DFT results

Within HSE, hexagonal GaAl5Ag12 (P-62m, hexagonal) is found to have a density of states within about 0.4 eV of the Fermi level of 0.245 states/eV per atom and an energy of mixing from Ag2Al and Ag2Ga in the P-62m structure of 1.202 meV/atom. Ca replacing Y (Ca(Y)) (site 2 of 2) in hexagonal PtYAs (P63/mmc, hexagonal) (6.25% Ca doping) was studied in r²SCAN, where its density of states within about 0.4 eV of the Fermi level equals 0.236 states/eV per atom.